{"compound": "tetragonal YTiNbIr2", "space_group": "I-4m2, no. 119", "system": "(100) surface, 4.3-Å-thick slab", "method": "MS-PBEl", "vacuum work function [eV]": 3.8}
{"compound": "tetragonal Np2Se5", "space_group": "P4_2/nmc, no. 137", "system": "(001) surface, 10.3-Å-thick slab", "method": "HSE", "vacuum work function [eV]": 4.7}
{"compound": "trigonal tristrontium diphosphide (Sr3P2)", "space_group": "P-3m1, no. 164", "system": "(10-10) surface, 17.6-Å-thick slab", "method": "GGA-PBEsol", "vacuum work function [eV]": 3.5}
{"compound": "monoclinic Rh2CoSe6", "space_group": "C2/m, no. 12", "system": "(110) surface, 10.7-Å-thick slab", "method": "GGA-PBEsol", "vacuum work function [eV]": 5.3}